Simulation summary

| Crystal | System | Functional | Remark | Result |
|---|---|---|---|---|
| bare Al(111) slab | Hf atom (in Cl3Hf; bonded to 3 Cl, and to 3 Al of the surface) of the adsorbed product of the step HfCl4 → HfCl3* + Cl*, coverage 0.91 per nm² | r2SCAN ΔSCF on r2SCAN+rVV10 geometries | its lab check passed, but had no case like this; its calibration, in a metal, may not carry over; the product may have lower forms; less sure for a transition metal in a compound | core-level Hf 4f7/2 binding energy (from the Fermi level, calibrated to one measured line) 15.87 eV |
| dissociative ionization of gaseous SiF(OSiH3) by electron impact to give SiF, rearranged SiH3O⁺ and 2 outgoing electrons | - | ωB97M-V//ωB97X-D3(BJ) | not checked against measurements | thermochemical threshold energy at 0 K 11.85 eV |
| In-Ga-Zn oxide (amorphous, 5:1:3 metal atomic ratio) | H atom (neighbours Zn at 1.74 Å (which has 5 O); nearest O at 2.42 and 2.48 Å) with the most spin in its sphere at interstitial H (charge 0; as H on metal; nearest metals Zn at 1.7 Å, In at 2.7 Å, In at 2.9 Å, Zn at 2.9 Å and In at 3.5 Å) | r2SCAN | a learned potential made the glass; the structure isn't a minimum in HSE06; this form is never the stable one in HSE06 | net s spin on the atom (in its PAW sphere) 0.260 electrons |
| Σ5 (310)[001] symmetric tilt CSL boundary in L1₂ Al3Sc with Sc substituted by Al | one antisite atom per 1.06 nm² | RPBE | not checked against measurements | Rice-Wang change in the work of separation per antisite atom (negative if embrittling) (antisite atom at its most stable site on either fracture surface) -0.52 eV |
| CH2C(C)C(C)CH2O* → CH2C(C)C(C)CH2* + O* on Ru(0001) | - | r2SCAN+rVV10//rev-vdW-DF2 | the same calculation in rev-vdW-DF2 missed its lab check | activation barrier from the adsorbed reactant 0.57 eV |
| HCl/hydroxylated β-Ga2O3(010) (HCl coverage 2.9 nm⁻², initial terminal OH 5.8 nm⁻², initial bridging OH 5.8 nm⁻²) | 1.37 nm² cell | r2SCAN+rVV10 | - | mean Bader charge before the modification (surface O bonded to 1 H of the added atoms) -1.25 e; mean Bader charge after the modification (surface O bonded to 1 H of the added atoms) -1.25 e |
| polar Pca2₁ phase of ZrO2 with 6.25 cat.% In and compensating vacancies on 1.56% of O sites | (001) film at 0% biaxial strain, one quasi-random Zr30In2O63 cell, single domain, axis 1 the long one and 3 along the polarization as counted from fluorite | LDA | not checked against measurements | elastic constant C11 383 GPa; elastic constant C22 384 GPa; elastic constant C33 378 GPa; elastic constant C23 136 GPa; elastic constant C13 129 GPa; elastic constant C12 162 GPa |
| F-loss channel forming OsO3⁻ in DEA to gaseous OsO3F | - | r2SCAN-D4//ωB97X-D3(BJ) | not checked against measurements | thermochemical threshold energy at 0 K 0.73 eV |
| tetragonal HfO2:Ti (P42/nmc, Ti at 6.25% of cations) | clamped to the polar phase's (111) plane at -3% biaxial strain, in its own lowest orientation, one quasi-random Hf30Ti2O64 cell | LDA | not checked against measurements; the tetragonal cell is distorted, and is tetragonal only on average | shortest edge of the pseudocubic cell 5.018 Å; middle edge of the pseudocubic cell 5.031 Å; longest edge of the pseudocubic cell 5.221 Å |
| indium gallium oxide (amorphous, 2 In per 1 Ga) | O atom (bonded to 2 In and 1 Ga; 3.85 Å from the defect) at interstitial H (charge -1; as a hydroxyl; nearest metals Ga at 2.3 Å, In at 2.6 Å, Ga at 2.7 Å, In at 3.0 Å and Ga at 3.5 Å) | r2SCAN | not checked against measurements; a learned potential made the glass; it may ionize in a larger cell; metals trap two of the electrons, and in HSE06 such forms are almost never as stable as charge +1; includes a lasting rearrangement of the glass; without the cell's charged background, about 0.2 eV higher per unit of positive charge; with the core hole its sign may differ | initial-state O 1s binding-energy shift (relative to its element's mean in the defect-free film) -0.04 eV; initial-state O 1s binding-energy shift (relative to the same atom without the defect) -0.02 eV |
| gas-phase dissociative ionization e⁻ + IrCp(OH2) → IrCp + H2O⁺ + 2 e⁻ | - | PBE0-D3(BJ)//ωB97X-D3(BJ) | not checked against measurements; a ground state's spin is unsure | thermochemical threshold energy at 0 K 13.28 eV |
| gaseous NiHBr | name: bromohydridonickel | ωB97X-D3(BJ) | - | Ni-H distance 1.513 Å; Ni-Br distance 2.255 Å; Br-Ni-H angle 150 degrees |
| short-circuited Mo(110)/Hf0.5Zr0.5O2(001)/Mo(110) capacitor with a polar Pca2_1 film | 8 cation planes thick, ordered alloy, bcc Mo strained to fit the film, single domain, polarization counted from cubic fluorite, with Si in place of all the outermost cations at its top interface | TASK on r2SCAN+rVV10 geometries | not checked against measurements; an interface reacted; such voltages were far off in lab checks, mostly with the wrong sign | built-in voltage (top electron barrier minus bottom, at zero displacement field) -0.40 V |
| polar Pca2₁ phase of HfO2 with 3.12 cat.% Ca and compensating vacancies on 1.56% of O sites | (001) film at -3% biaxial strain, one quasi-random Hf31CaO63 cell, uniform polarization reversal through the tetragonal structure | r2SCAN+rVV10 | this method missed its lab check; real films switch at far lower fields | intrinsic coercive field from the path's steepest slope (forward) 16.3 MV/cm; intrinsic coercive field from the path's steepest slope (backward) 13.6 MV/cm |
| surface-bound SiCl2 on silicon-terminated CoSi2(111) | - | r2SCAN+rVV10//rev-vdW-DF2 | the same calculation in rev-vdW-DF2 missed its lab check | adsorption energy (negative if bound) -2.75 eV; formation energy (against HCl(g), SiH4(g) and H2(g)) -2.66 eV |
| ion-pair production in the gas phase (e + ZrCl(OH)2 → Zr(OH)2⁺ + Cl⁻ + e) | - | r2SCAN-D4//ωB97X-D3(BJ) | not checked against measurements | thermochemical threshold energy at 0 K 8.00 eV |
| GeCl3⁻ + NH2 channel of dissociative attachment to GeCl3(NH2) in the gas phase | - | r2SCAN-D4//ωB97X-D3(BJ) | not checked against measurements | thermochemical threshold energy at 0 K -0.43 eV |
| SiH4 adsorbed on Ni/Si-terminated NiSi(111) precovered with 0.6 iPr-dad per nm² | 1.54 nm² cell, iPr-dad: 1,4-diisopropyl-1,4-diazabutadiene | optB88-vdW//rev-vdW-DF2 | the same calculation in rev-vdW-DF2 missed its lab check on clean surfaces; the clean surface's cell may differ in width | change in adsorption energy from the clean surface (positive if weaker) -0.04 eV |
| indium zinc oxide (amorphous, 1 In per 2 Zn) | O atom (neighbours Zn at 2.11 Å (which has 4 O), In at 2.17 Å (4 O), In at 2.31 Å (6 O), In at 2.35 Å (6 O), In at 2.54 Å (4 O); 2.87 Å from the defect) at an O vacancy (charge +1; the missing O was bonded to 4 In; nearest metals In at 1.9 Å, In at 2.0 Å, In at 2.5 Å, Zn at 2.9 Å and In at 3.0 Å) | HSE06 on r2SCAN geometries | a learned potential made the glass; it may ionize in a larger cell; this form is never the stable one in HSE06 | net s spin on the atom (in its PAW sphere) 0.011 electrons; net p spin on the atom (in its PAW sphere) 0.098 electrons |
| Si-I | Nb_{i}, charge +2, spin 3/2, about Td symmetry, nucleus: Si with 4 Si at 2.34 to 2.44 Å and 1 Nb at 2.49 Å, 2.49 Å from the atom with the most spin, mean of 4 alike | PBEsol on HSE06 geometries | sensitive to the k-mesh; the isotropic part lacks core polarization | isotropic ²⁹Si hyperfine coupling a -2.04 MHz; axial ²⁹Si hyperfine coupling b (A∥ = a + 2b) 0.27 MHz |
| surface reaction MoOF4(ads) + BH2(ads) → MoOF3(ads) + BH2F(ads) on Mo(110) | - | r2SCAN+rVV10//rev-vdW-DF2 | the same calculation in rev-vdW-DF2 missed its lab check | activation barrier from the separately adsorbed reactants 1.06 eV |
| Al0.67Sc0.33N with 12.5% cation-site Lu doping in the layered-hexagonal (h-BN-type) phase, layers held planar | stress-free, one quasi-random Al26Sc16Lu6N48 cell | r2SCAN+rVV10 | not checked against measurements | energy relative to the wurtzite phase 70.5 meV per formula unit |
| the reaction CH3C(C)CH* → CH3C(C)C* + H* on Rh(111) | - | rev-vdW-DF2 | - | C-H distance in the transition state (breaking bond) 1.63 Å; magnitude of the transition state's imaginary frequency (rigid slab) 823 cm-1; net Bader charge on the adsorbate in the transition state -0.52 e; zero-point correction to the forward barrier -0.15 eV |
| CHC/Al3Ta(110) adlayer system with Al termination | 1.4 nm² cell | r2SCAN+rVV10//rev-vdW-DF2 | not checked against measurements; the surface itself rearranges; at best metastable in rev-vdW-DF2; may be far too high, as forms that rebuild the surface were set aside | mean formation energy per adsorbate (8.6 per nm², against CH4(g) and H2(g)) 3.77 eV |